Calculations on a C atom (in C2H3Cl2HfO2; bonded to 3 H and C) of the adsorbed product of the step O-HfCl3* + AcOH → O-HfCl2(OAc)* + HCl (earlier: HfCl4 binds at O-H and loses Cl as HCl) on α-cristobalite SiO2(101) surface with 4.9 single silanol groups per nm² (adsorption density 0.61 nm⁻²) with r2SCAN ΔSCF on r2SCAN+rVV10 geometries (remark: its lab check passed, but had no case like this; the product may have lower forms) yield a core-level C 1s binding energy (from the vacuum level of the adsorbate-free surface, calibrated to one measured line) of 291.32 eV.
With r2SCAN ΔSCF on r2SCAN+rVV10 geometries, we obtain for a C atom (bonded to 3 H and O) of intact adsorbed Hf(MeCp)2Me(OMe) on non-crystalline Al2O3 carrying 7.2 OH per nm² of surface (adsorption density 0.45 nm⁻²) (remark: its lab check passed, but had no case like this; one small patch, and a learned potential made the glass; the surface is metastable, as it has a lower form; a bond of the surface opens) a core-level C 1s binding energy (from the vacuum level of the adsorbate-free surface, calibrated to one measured line) of 291.43 eV.
With PBEsol ΔSCF on r2SCAN+rVV10 geometries, we obtain for a C atom (bonded to H and 2 C; one of 3 alike) of intact adsorbed pyridine on monoclinic HfO2(001) after amination, with bridge-bonded NH2 at 3.8 nm⁻² and bridge-bonded OH at 3.8 nm⁻² (adsorption density 0.95 nm⁻²) (remark: its lab check passed, but had no case like this; the surface is metastable, as it has a lower form; less sure, as electrons probably drifted into a level that the hole pulls down) a core-level C 1s binding energy (from the vacuum level of the adsorbate-free surface, calibrated to one measured line) of 290.31 eV.